DFT results

TiTaRe2 (#225), partner: MgO(001) by DFT (r2SCAN) => r2SCAN-calculated adhesion work W_adh at the interface with MgO(001) 1.79 J/m2